DFT results

r²SCAN+U predicts that low-temperature clinopyroxene LiO6Si2V has an energy offset ΔE to the next same-spin valence band of 0.00 eV.
r²SCAN+U gives triclinic Fe2O4Y (space group P-1) an energy offset ΔE to the next same-spin valence band of 0.02 eV.
r2SCAN meta-GGA predicts that monoclinic Mn2Na2Se6Ti (space group C2/m) has an energy offset ΔE to the next same-spin valence band of 0.00 eV.
r²SCAN+rVV10 predicts that EuBr2 (space group P4/n) has an energy offset ΔE to the next same-spin valence band of 0.00 eV.
r²SCAN+U predicts that tetragonal Ca3Ni2O12V3 (space group I-42d) has an energy offset ΔE to the next same-spin valence band of 0.00 eV and an energy distance to the opposite-spin VBM of 2.04 eV.
r2SCAN meta-GGA gives monoclinic Ca5N5Np (space group C2/m) an energy offset ΔE to the next same-spin valence band of 0.37 eV.
r2SCAN meta-GGA predicts that monoclinic La2MnS6Ti (space group P2_1/c) has an energy offset ΔE to the next same-spin valence band of 0.01 eV.
r²SCAN+U+rVV10 predicts that CuFe2Cl6 (space group Cc) has an energy offset ΔE to the next same-spin valence band of 0.03 eV.
r2SCAN meta-GGA predicts that orthorhombic CuF5Fr (space group Immm) has an energy offset ΔE to the next same-spin valence band of 0.27 eV.
r²SCAN+U gives rhombohedral Fe3Li3NiO8 (space group R-3m) an energy offset ΔE to the next same-spin valence band of 0.00 eV.
r²SCAN+U gives trigonal CeO6SbTi (space group P312) an energy offset ΔE to the next same-spin valence band of 2.71 eV and an energy distance to the opposite-spin VBM of 2.73 eV.
r²SCAN+U gives tetragonal Ba2CoO6Sb (space group I4/mmm) an energy offset ΔE to the next same-spin valence band of 0.02 eV.